Ca2OsInO6 (space group P21/c), neutral F interstitial, 40-atom cell by BEEF-vdW (remark: not the ground state) → total spin magnetic moment of the cell 11 μ_B, largest atomic spin magnetic moment 1.981 μ_B